Simulation summary

formula  system  method  work function [eV]
θ-Al2Cu(100)  6.0 Å thin film  r²SCAN  4.6